Simulation summary

compound & space group & functional & calculated density [g/cm^3] & E_hull (compound itself excluded from the hull) [meV per atom] & cohesive energy per atom [eV/atom] & density of states at the Fermi level [per eV per atom] \\
\hline
Zn₃MnVN₄ & P2₁, no. 4 & r2SCAN & 5.46 & 95 & 3.93 & 0.19 \\